DFT results

hybrid DFT (HSE06) gives rhombohedral Rb3S2F (space group R-3c) a theoretical least direct gap of 3.17 eV and a theoretical band gap with spin-orbit coupling of 3.02 eV.